We ran revTPSS on ScLa (P4/nmm) and found that its mean density of states in a window of roughly ±0.2 eV centred on EF is 1.831 states/eV per atom.
When rock-salt InAs (Fm-3m) (-2% biaxial strain in the (001) plane) is calculated with r²SCAN, the mean density of states in a window of roughly ±0.2 eV centred on EF is 0.519 states/eV per atom, the mean Fermi speed is 8.006 10⁵ m/s, the E_strain is 10.99 meV/atom and the average in-plane stress (tensile positive) is -4.056 GPa.
We ran LDA on GaIn₃ (I4/mmm, tetragonal) and found that its mean density of states in a window of roughly ±0.2 eV centred on EF is 0.419 states/eV per atom.
When Sc₂Se (P4/nmm, tetragonal) (on the lattice of Sc2S) is calculated with HSE06, the mean density of states in a window of roughly ±0.2 eV centred on EF is 0.476 states/eV per atom.
We ran optB86b-vdW on AlPdTi (P-62m, hexagonal) and found that its mean density of states in a window of roughly ±0.2 eV centred on EF is 0.763 states/eV per atom.
When TaTi₂Ge (Fm-3m, cubic) (on the lattice of Ti2TaSn) is calculated with rev-vdW-DF2, the mean density of states in a window of roughly ±0.2 eV centred on EF is 0.814 states/eV per atom and the mean Fermi speed is 3.088 10⁵ m/s.
We ran HSEsol on ZrTe₂ (R-3m, rhombohedral) (at 4.5 GPa) and found that its mean density of states in a window of roughly ±0.2 eV centred on EF is 0.220 states/eV per atom and its mean Fermi speed is 6.404 10⁵ m/s.
When Ru₃CaB₂ (P6/mmm, hexagonal) (on the lattice of CaCo3B2) is calculated with LDA, the mean density of states in a window of roughly ±0.2 eV centred on EF is 0.700 states/eV per atom.
When Pb₂NH (P-3m1, trigonal) is calculated with r²SCAN, the mean density of states in a window of roughly ±0.2 eV centred on EF is 0.211 states/eV per atom and the mean Fermi speed is 6.076 10⁵ m/s.
We ran r²SCAN+SOC on SnAu₂Ba₂ (Immm, orthorhombic) (+1.5% biaxial strain in the (100) plane) and found that its mean density of states in a window of roughly ±0.2 eV centred on EF is 0.294 states/eV per atom, its E_strain is 2.589 meV/atom and its average in-plane stress (tensile positive) is 0.933 GPa.
We ran r²SCAN+SOC on GaBAsSb (Pmm2, orthorhombic) and found that its mean density of states in a window of roughly ±0.2 eV centred on EF is 0.028 states/eV per atom.
When Zr₃SiSe (Cmcm, orthorhombic) is calculated with HISS, the mean density of states in a window of roughly ±0.2 eV centred on EF is 0.257 states/eV per atom.
We ran LDA on SnMg₃Se₄ (P4/mmm, tetragonal) (on the lattice of Mg3SnS4) and found that its mean density of states in a window of roughly ±0.2 eV centred on EF is 0.034 states/eV per atom.
We ran optB86b-vdW on Al₄GaInPd₄ (C2/m, monoclinic) (-2% uniaxial strain along [001]) and found that its mean density of states in a window of roughly ±0.2 eV centred on EF is 0.258 states/eV per atom.
When NbMo2Al (Ama2) (on the lattice of WMo2Al) is calculated with HSE06, the mean density of states in a window of roughly ±0.2 eV centred on EF is 0.486 states/eV per atom.
When CoLaBaS₄ (I4mm, tetragonal) is calculated with mBEEF, the mean density of states in a window of roughly ±0.2 eV centred on EF is 0.142 states/eV per atom.
When Hf4IrAu (P4/mmm) (+1% uniaxial strain along [001]) is calculated with LDA, the mean density of states in a window of roughly ±0.2 eV centred on EF is 0.506 states/eV per atom, the E_strain is 0.572 meV/atom and the tension-positive uniaxial stress is 1.075 GPa.
We ran LDA (VWN) on AuTiB (Cmcm, orthorhombic) and found that its mean density of states in a window of roughly ±0.2 eV centred on EF is 0.371 states/eV per atom.
We ran SOGGA on AlNbTa (I4mm, tetragonal) and found that its mean density of states in a window of roughly ±0.2 eV centred on EF is 1.008 states/eV per atom and its mean Fermi speed is 2.874 10⁵ m/s.
When CaNaK₂F₆ (Fm-3m, cubic) (at 6 GPa) is calculated with optB88-vdW, the mean density of states in a window of roughly ±0.2 eV centred on EF is 1.794 states/eV per atom.
When BiCuSr (I4₁md, tetragonal) is calculated with r²SCAN+D3(BJ), the mean density of states in a window of roughly ±0.2 eV centred on EF is 0.210 states/eV per atom.
We ran HSE06 on Nb₄CN₃ (Pm, monoclinic) and found that its mean density of states in a window of roughly ±0.2 eV centred on EF is 0.312 states/eV per atom.
When TiSc₂GeN (P4/mmm, tetragonal) (on the lattice of Sc2TiSnN) is calculated with PBEsol, the mean density of states in a window of roughly ±0.2 eV centred on EF is 0.870 states/eV per atom, the DOS spin polarization near EF is 2.92 % and the largest atomic spin magnetic moment is 0.227 Bohr magnetons.
We ran PBEsol on TiPt4Al3 (P4/mmm) (on the lattice of TiRh4Al3) and found that its mean density of states in a window of roughly ±0.2 eV centred on EF is 0.539 states/eV per atom.
When CaCu2Si (P63/mmc) is calculated with LDA, the mean density of states in a window of roughly ±0.2 eV centred on EF is 0.357 states/eV per atom.
When NiGa (Cmcm) is calculated with LDA, the mean density of states in a window of roughly ±0.2 eV centred on EF is 0.447 states/eV per atom and the mean Fermi speed is 5.883 10⁵ m/s.
We ran OFR2 on Mg3Rh2Au (Cmmm) and found that its mean density of states in a window of roughly ±0.2 eV centred on EF is 0.247 states/eV per atom.
We ran HSE06 on AlWTi₂ (Fm-3m, cubic) and found that its mean density of states in a window of roughly ±0.2 eV centred on EF is 0.531 states/eV per atom and its mean Fermi speed is 3.887 10⁵ m/s.
When LuScTe (P4/nmm) is calculated with optB88-vdW, the mean density of states in a window of roughly ±0.2 eV centred on EF is 0.900 states/eV per atom.
We ran SOGGA on In₂GaZnAu₄Ba₂ (C222, orthorhombic) and found that its mean density of states in a window of roughly ±0.2 eV centred on EF is 0.542 states/eV per atom.
We ran HSE06 on Ni₅Cr (Cmmm, orthorhombic) (on the lattice of WNi5) (remark: doubtful: the cell isn't fully relaxed) and found that its mean density of states in a window of roughly ±0.2 eV centred on EF is 0.349 states/eV per atom, its DOS spin polarization near EF is -37.25 % and its largest atomic spin magnetic moment is 3.225 Bohr magnetons.
When LaAg2Si2 (I4/mmm) is calculated with r²SCAN+SOC, the mean density of states in a window of roughly ±0.2 eV centred on EF is 0.247 states/eV per atom.